amorphous InGaZnO4 (cooled at 270 K/ps), Ga atom (bonded to 5 O; 3.97 Å from the defect) at an O vacancy (charge 0; the missing O was bonded to 1 In, 1 Ga and 2 Zn; nearest metals Zn at 1.7 Å, Zn at 1.7 Å, Ga at 1.7 Å, In at 2.4 Å and In at 3.4 Å) by r2SCAN meta-GGA (remark: such values missed their lab check; a learned potential made the glass; includes a lasting rearrangement of the glass) → C_Q(⁷¹Ga) -10.9 MHz, asymmetry parameter η of the electric field gradient tensor 0.32
wurtzite-type AlN with calcium substituted on 16.7% and hafnium on 16.7% of the cation sites, no applied stress, one SQS realization with cell contents Al₃₂Ca₈Hf₈N₄₈ by r2SCAN+rVV10 → effective coordination of Al atoms 3.9, average bond length lav of Al 1.910 angstrom, effective coordination of Ca atoms 4.0, average bond length lav of Ca 2.279 angstrom, effective coordination of Hf atoms 4.0, average bond length lav of Hf 2.047 angstrom
hydroxyl-covered (0001) face of alpha-Al₂O₃ bearing 15.3 bridged OH groups per square nanometre, C atom (in C10H24MoN3; bonded to 3 H and N; one of 2 alike) of the adsorbed product of the step O-H* + Mo(NtBu)2(NMe2)2 → O-Mo(NtBu)2(NMe2)* + HNMe2, surface coverage 0.73 nm⁻² by r2SCAN ΔSCF on r2SCAN+rVV10 geometries (remark: its lab check passed, but had no case like this; the product may have lower forms) → carbon 1s ionisation energy referred to the adsorbate-free surface's vacuum level after calibration against a single measured line 290.30 eV
amorphous InGaZnO_x (In/Ga/Zn molar ratio 2/1/3), O atom (neighbours Zn at 2.01 Å (which has 4 O), Zn at 2.04 Å (5 O), In at 2.12 Å (5 O), In at 2.15 Å (5 O); 2.12 Å from the defect) at an O vacancy (charge +2; the missing O was bonded to 1 In, 1 Ga and 2 Zn; nearest metals Zn at 1.8 Å, In at 2.1 Å, Zn at 2.5 Å, Ga at 2.7 Å and Zn at 3.1 Å) by r2SCAN ΔSCF (remark: not checked against measurements; a learned potential made the glass; includes a lasting rearrangement of the glass; without the cell's charged background, about 0.2 eV higher per unit of positive charge) → EB(O 1s) − ⟨EB(O 1s, defect-free film)⟩ 0.20 eV